Computed values

a free-standing (011) film of 8 cation layers cut from monoclinic (P21/c) ZrO2, with 2 × (O replaced by 2 F) on each face per 38 Å² cell by one-shot HSE06 on r2SCAN+rVV10 orbitals and geometries (remark: this method missed its lab check; the k-mesh can miss a band edge) -> ionisation energy (from the bulk band edge, mean of both faces) 10.30 eV
a free-standing (001) film of 8 cation layers cut from monoclinic (P21/c) HfO2, bare by HSE06 on r2SCAN+rVV10 geometries (remark: not checked against measurements; the k-mesh can miss a band edge) -> ionisation energy (mean of both faces) 8.09 eV, electron affinity (mean of both faces) 2.84 eV, computed band gap (counting any surface states) 5.25 eV
a free-standing (101) film of 4 cation layers cut from polar orthorhombic (Pca21) Hf0.5Zr0.5O2, polar axis c, Hf and Zr in alternate planes, bare by HSE06 on r2SCAN+rVV10 geometries (remark: this method missed its lab check; the k-mesh can miss a band edge) -> ionisation energy (from the bulk band edge, polarization's positive face) 6.59 eV, ionisation energy (from the bulk band edge, polarization's negative face) 7.60 eV
freestanding GaN thin film with (0001) orientation and 4 cation layers derived from the wurtzite structure (P63mc), (2×2) surface cell, OH⁻ on the positive face and H⁺ on the negative face, 3 of each added per 35 Å² by r2SCAN+rVV10 (remark: not checked against measurements; sensitive to the arrangement of H; the k-mesh can miss a band edge) -> ionisation energy (polarization's positive face) 5.12 eV, ionisation energy (polarization's negative face) 4.43 eV, electron affinity (polarization's positive face) 2.83 eV, electron affinity (polarization's negative face) 2.13 eV, computed band gap (counting any surface states) 2.30 eV
freestanding AlN thin film with (0001) orientation and 5 cation layers derived from the wurtzite structure (P63mc), bare, faces named by its polarization as cut by HSE06 on r2SCAN+rVV10 geometries (remark: not checked against measurements; the film left that phase as it relaxed, and what it became depends on the search; the k-mesh can miss a band edge) -> ionisation energy (polarization's positive face) 5.88 eV, ionisation energy (polarization's negative face) 5.93 eV, electron affinity (polarization's positive face) 1.04 eV, electron affinity (polarization's negative face) 1.08 eV, computed band gap (counting any surface states) 4.85 eV
freestanding anatase (I41/amd) TiO2 (101) slab with 4 cation layers, clean surface by one-shot HSE06 on r2SCAN+rVV10 orbitals and geometries (remark: not checked against measurements; the k-mesh can miss a band edge) -> ionisation energy (mean of both faces) 8.43 eV
a free-standing (0001) film of 4 cation layers cut from hexagonal (P-3m1) La2O3, indexed on a 3.9 × 3.9 × 6.1 Å cell, in-plane lattice relaxed, with areas as cut, bare by HSE06 on r2SCAN+rVV10 geometries (remark: not checked against measurements; the k-mesh can miss a band edge) -> ionisation energy (mean of both faces) 6.69 eV, electron affinity (mean of both faces) 1.06 eV, computed band gap (counting any surface states) 5.61 eV
a free-standing (100) film of 5 cation layers cut from rock salt (Fm-3m) MgO, bare by r2SCAN+rVV10 (remark: not checked against measurements; the k-mesh can miss a band edge) -> ionisation energy (mean of both faces) 5.47 eV, electron affinity (mean of both faces) 1.25 eV, computed band gap (counting any surface states) 4.22 eV
unsupported (101) nanosheet comprising 6 cationic layers of t-HfO2 (P42/nmc), indexed using lattice parameters 3.6, 3.6 and 5.2 Å, nothing adsorbed, 2 Al-for-Hf substitution(s) with 1 O vacancy per 45 Å² cell, dopants at the film center by one-shot HSE06 on r2SCAN+rVV10 orbitals and geometries (remark: not checked against measurements; the doped film is only metastable; the k-mesh can miss a band edge) -> ionisation energy (face with the higher vacuum level) 7.83 eV, ionisation energy (face with the lower vacuum level) 7.73 eV, electron affinity (face with the higher vacuum level) 2.56 eV, electron affinity (face with the lower vacuum level) 2.46 eV, computed band gap (counting any surface states) 5.27 eV
a free-standing (001) film of 6 cation layers cut from monoclinic (P21/c) HfO2, 2×1 cell, bare, doped with 1 La for Hf and 1 interstitial H per 53 Å² cell, dopants in the second cation layer by one-shot HSE06 on r2SCAN+rVV10 orbitals and geometries (remark: not checked against measurements; includes a lasting rearrangement of the host; includes a move of the H to the surface; the k-mesh can miss a band edge) -> ionisation energy (face near the dopants) 7.96 eV, ionisation energy (far face) 8.18 eV, electron affinity (face near the dopants) 2.57 eV, electron affinity (far face) 2.79 eV, computed band gap (counting any surface states) 5.39 eV
a free-standing (100) film of 5 cation layers cut from rock salt (Fm-3m) ZnO, bare by r2SCAN+rVV10 (remark: the same calculation in HSE06 missed its lab check; the k-mesh can miss a band edge) -> ionisation energy (from the bulk band edge, mean of both faces) 5.29 eV